Computed values

According to the Bethe-Salpeter equation (on r²SCAN's bands), KAcS2 in P63/mmc has a lowest singlet exciton binding energy from the Bethe–Salpeter equation of 0.498 eV, an energy of the first bright exciton relative to the lowest singlet exciton of 106 meV, an E(first non-dark singlet) − E(S_1) of 106 meV, a first bright exciton's total oscillator strength of 1.22 per nm³, a lowest bright exciton oscillator strength for optimally polarised light of 1.8 per nm³ and a singlet–triplet exchange splitting of the lowest exciton of 100.6 meV.

According to the Bethe-Salpeter equation (on r²SCAN's bands), scandium selenite in P63/m, hexagonal has a lowest singlet exciton binding energy from the Bethe–Salpeter equation of 1.074 eV, an energy of the first bright exciton relative to the lowest singlet exciton of 78 meV and an E(first non-dark singlet) − E(S_1) of 78 meV.

At the the Bethe-Salpeter equation (on r²SCAN's bands) level, WBa2NaO4N in P4mm, tetragonal shows a lowest singlet exciton binding energy from the Bethe–Salpeter equation of 0.282 eV, a singlet–triplet exchange splitting of the lowest exciton of 5.1 meV and an E(first non-dark singlet) − E(S_1) of 0.000 meV.

According to the Bethe-Salpeter equation (on r²SCAN's bands), TaSb3O8 in P-1, triclinic (gap: G0W0) has a lowest singlet exciton binding energy from the Bethe–Salpeter equation of 0.248 eV, an energy of the first bright exciton relative to the lowest singlet exciton of 0.000 meV, an E(first non-dark singlet) − E(S_1) of 0.000 meV, a first bright exciton's total oscillator strength of 0.34 per nm³, a lowest bright exciton oscillator strength for optimally polarised light of 1.0 per nm³ and a singlet–triplet exchange splitting of the lowest exciton of 46.2 meV.